Simulation summary

formula & symmetry & case & method & remark & result \\
\hline
Ag2HfS3 & P31m & Cl on S's site & a hydrogen-like model (on r2SCAN+rVV10's band mass) & a hydrogen-like estimate & dopant donor ionisation energy from the conduction-band edge 0.03 eV; trap depth of the deepest defect level, relative to the nearest band edge 0.03 eV \\
In$_{2}$SeS$_{2}$ & No. 166 & Cl$_{S}$ defect & a hydrogen-like model (on r2SCAN+rVV10's band mass) & a hydrogen-like estimate & dopant donor ionisation energy from the conduction-band edge 0.00 eV; trap depth of the deepest defect level, relative to the nearest band edge 0.00 eV \\
BaSrC$_{3}$ & No. 8 & N$_{C}$ defect & a hydrogen-like model (on r2SCAN+rVV10's band mass) & a hydrogen-like estimate & dopant donor ionisation energy from the conduction-band edge 0.03 eV; trap depth of the deepest defect level, relative to the nearest band edge 0.03 eV \\
BaCaGa$_{4}$O$_{8}$ & No. 44 & Sn$_{Ga}$ defect & r2SCAN, against HSE06's band edges & - & dopant donor ionisation energy from the conduction-band edge 0.93 eV; trap depth of the deepest defect level, relative to the nearest band edge 0.93 eV; acceptor level above the VBM 4.07 eV \\
Ca2C3 & C2/m & N on C's site & a hydrogen-like model (on r2SCAN+rVV10's band mass) & a hydrogen-like estimate & dopant donor ionisation energy from the conduction-band edge 0.03 eV; trap depth of the deepest defect level, relative to the nearest band edge 0.03 eV \\
Hg$_{2}$CdZnSe$_{4}$ & No. 82 & Br$_{Se}$ defect & a hydrogen-like model (on r2SCAN+rVV10's band mass) & a hydrogen-like estimate & dopant donor ionisation energy from the conduction-band edge 0.00 eV; trap depth of the deepest defect level, relative to the nearest band edge 0.00 eV \\
LiCd$_{2}$GaTe$_{4}$ & No. 82 & In$_{Cd}$ defect & r2SCAN, against HSE06's band edges & - & dopant donor ionisation energy from the conduction-band edge 0.31 eV; trap depth of the deepest defect level, relative to the nearest band edge 0.31 eV \\
Li$_{2}$PbS$_{2}$ & No. 164 & Cl$_{S}$ defect & r2SCAN, against HSE06's band edges & with a trapped carrier that spread in a larger cell & dopant donor ionisation energy from the conduction-band edge 0.52 eV; acceptor level above the VBM 2.07 eV; trap depth of the deepest defect level, relative to the nearest band edge 0.52 eV \\
Bi$_{2}$O$_{3}$ & No. 227 & F$_{O}$ defect & r2SCAN+rVV10, against HSE06's band edges & - & dopant donor ionisation energy from the conduction-band edge 0.97 eV; acceptor level above the VBM 2.82 eV; trap depth of the deepest defect level, relative to the nearest band edge 0.97 eV \\
3C-SiC & - & N$_{C}$ defect & a hydrogen-like model (on r2SCAN+rVV10's band mass) & a hydrogen-like estimate & dopant donor ionisation energy from the conduction-band edge 0.04 eV; trap depth of the deepest defect level, relative to the nearest band edge 0.04 eV \\
ZnSnN$_{2}$ & No. 157 & O$_{N}$ defect & a hydrogen-like model (on r2SCAN+rVV10's band mass) & a hydrogen-like estimate & dopant donor ionisation energy from the conduction-band edge 0.01 eV; trap depth of the deepest defect level, relative to the nearest band edge 0.01 eV \\
Pb$_{2}$MgNb$_{2}$O$_{10}$ & No. 4 & Mo$_{Nb}$ defect & a hydrogen-like model (on r2SCAN's band mass) & a hydrogen-like estimate & dopant donor ionisation energy from the conduction-band edge 0.01 eV; trap depth of the deepest defect level, relative to the nearest band edge 0.01 eV \\